DFT results

Calculations on Ru3Sb2Ti2 (space group R3m) with HSEsol yield a theoretical smallest direct gap of 1.410 eV.
With optB88-vdW, we obtain for MoNbTi (space group P3m1) (remark: doubtful: it includes the strain energy of another functional's geometry) an energy of formation of -0.10 eV per atom.